Simulation summary

cubic strontium zirconium oxide (space group Pm-3m, #221) | GW (G₀W₀@PBEsol) | computed energy band gap 5.0 eV
YInN2 (space group P-3m1) | GW (G₀W₀@PBE) | computed energy band gap 1.3 eV
CaTiO3 (space group P4mm) | HSE06 hybrid DFT | computed energy band gap 3.8 eV [expt.: CaTiO3 (orthorhombic perovskite, Pnma): band gap = 3.46 eV]
epsilon-iron monosilicide (space group P213, #198) | rSCAN | computed energy band gap 0.3 eV [expt.: band gap = 0.06 eV (B20, approximate value)]
Ag3Cd intermetallic (space group Pnnm, #58) | PW91 | computed energy band gap 0.0 eV
WMo3S8 (tungsten molybdenum sulfide) (space group Cmcm, #63) | HSE06@PBE | computed energy band gap 1.3 eV
lithium aluminum ditelluride (space group R3m, #160) | r2SCANh | computed energy band gap 1.4 eV
Y2TaNbO8 (yttrium tantalum niobium oxide) (space group C222, #21), external pressure of 6 GPa | HSE06@PBE | computed energy band gap 4.1 eV
MgSnO2 (magnesium tin oxide) (space group P4mm, #99) | LDA+U | computed energy band gap 1.6 eV
tripotassium hexafluorocobaltate (space group Fm-3m, #225), +4.5% (001) biaxial strain | rSCAN | computed energy band gap 1.1 eV
C3 N1 Sc5 (space group P63mc, #186) | HSEsol | computed energy band gap 0.4 eV
TiMoC (titanium molybdenum carbide) (space group P3m1, #156), -0.5% [0001] uniaxial strain | DFT (PBEsol) | computed energy band gap 0.0 eV
common salt, external pressure of 4 GPa | GW (G₀W₀@PBE) | computed energy band gap 8.6 eV [expt.: NaCl (Fm-3m) at ambient pressure: band gap = 8.97 eV]
B1 In2 N3 (space group P3m1, #156) | B3LYP | computed energy band gap 1.7 eV
CuPt-ordered InGaSb2 | HSE06 hybrid DFT | computed energy band gap 0.0 eV [expt.: Ga0.5In0.5Sb (alloy, F-43m): band gap = 0.43 eV]
In4 S3 Se1 (space group P-3m1, #164) | HSE06@PBE | computed energy band gap 1.4 eV
ZrNbMo2Si4 (zirconium niobium molybdenum silicide) (space group Pmmm, #47), using the ZrNbTi2Si4 cell parameters | DFT-LDA | computed energy band gap 0.0 eV
Y2Sc5GaN8 (space group P4/mmm), -1% biaxial strain in the (001) plane | HSE06 hybrid DFT | computed energy band gap 1.1 eV
BP, sheet | HSE06 hybrid DFT | computed energy band gap 1.4 eV
Br2 Cl1 Cu1 Li2 (space group P3m1, #156) | HSE06 hybrid DFT | computed energy band gap 4.0 eV
Zr4Al3 intermetallic (space group P6/mmm, #191) | DFT (PBE) | computed energy band gap 0.0 eV [expt.: band gap = 0 eV (metallic, no gap)]
lead difluoride, two-dimensional structure | DFT (PBEsol) | computed energy band gap 3.3 eV
Ti2HgC2 (space group P4mm), -1.5% uniaxial strain along [110] | DFT (PBE) | computed energy band gap 0.0 eV
BeCdNF (space group P3m1), at 5 GPa | HSE06 hybrid DFT | computed energy band gap 0.0 eV